DFT results

| formula | space group | system | theory | remark | result |
|---|---|---|---|---|---|
| ordered In$_{0.5}$Ga$_{1.5}$O$_3$ | Cm, no. 8 | -3% uniaxial strain along [001], other dimensions held | PET-OMat-S (machine-learned potential) | - | energy relative to the unstrained cell 8.675 meV/atom; uniaxial stress, positive in tension -7.749 GPa |
| RuZrN$_2$ | P$\bar{6}$m2, no. 187 | on the lattice of ZrTiN2 | TPSS | - | density of states within about 0.2 eV of the Fermi level 0.655 states/eV per atom |
| GaP (gallium phosphide) | - | - | SevenNet-l3i5 (machine-learned potential) | - | energy relative to the wurtzite structure -4.93 meV/atom |
| InAlO3 | R3 | +0.75% biaxial strain in the (0001) plane | DFT (LDA) | - | mean electron effective mass 0.28 electron masses |
| ScZn$_2$CuSe$_4$ | I$\bar{4}$2m, no. 121 | - | PET-OMat-S (machine-learned potential) | - | shear modulus (Hill average) 17.81 GPa; Young's modulus (Hill average) 48.36 GPa; elastic constant C11 70.37 GPa; elastic constant C12 47.92 GPa; elastic constant C13 49.68 GPa; elastic constant C33 75.26 GPa |
| MoC | P3m1 | - | DFT-r2SCAN | - | volume 12 Å³ per atom |
| SnCo$_2$Zr | Fm$\bar{3}$m, no. 225 | on the lattice of TiCo2Sn | vdW-DF-C09 | doubtful: the smearing may have much effect on the result | density of states within about 0.2 eV of the Fermi level 0.828 states/eV per atom; mean Fermi velocity 2.224 10⁵ m/s; spin polarisation near the Fermi level -20.44 %; largest spin moment on one atom 0.730 μB |
| CdSnZn2O4 | Imm2 | - | mBJ | - | mean electron effective mass 0.71 electron masses |
| CaAl2Si2-type Cd$_2$BaAs$_2$ | P$\bar{3}$m1, no. 164 | - | CHGNet 0.3.0 (machine-learned potential) | - | shear modulus (Hill average) 4.15 GPa; Young's modulus (Hill average) 11.94 GPa; elastic constant C11 40.09 GPa; elastic constant C12 34.04 GPa; elastic constant C13 27.72 GPa; elastic constant C33 38.11 GPa |
| ordered MgScAl$_{0.5}$Ga$_{0.5}$O$_4$ | Pm, no. 6 | +0.8% uniaxial strain along [100] | DFT (LDA) | doubtful | hole mass (harmonic mean over directions) 2.232 m_e |
| TaHfN | P31m | - | SCAN | - | density of states within about 0.2 eV of the Fermi level 0.348 states/eV per atom |
| CuAu-ordered GaSb$_{0.5}$As$_{0.5}$ | - | - | DFT-PBE | - | lowest optical phonon at the zone centre (negative if imaginary) 59.96 cm⁻¹ |